Simulation summary

compound, system, method, remark, result
2H-molybdenum diselenide, yttrium incorporated on the molybdenum sublattice (Y_Mo), DD-RSH-CAM, the carriers may be the host's own; this method missed its lab check, transition level above valence band (0/-1) 0.30 eV; transition level below conduction band (0/-1) 1.08 eV; transition level above valence band (-1/-2) 0.75 eV; transition level below conduction band (-1/-2) 0.64 eV
m-hafnium oxide, "phosphorus incorporated on the oxygen sublattice (P_O), lowest-energy configuration for each charge state", DFT-HSE06, not checked against measurements, transition level above valence band (+1/-1) 3.49 eV; pressure coefficient of the transition level's height above the valence band (+1/-1) -6 meV/GPa; pressure coefficient of the transition level's depth below the conduction band (+1/-1) 7 meV/GPa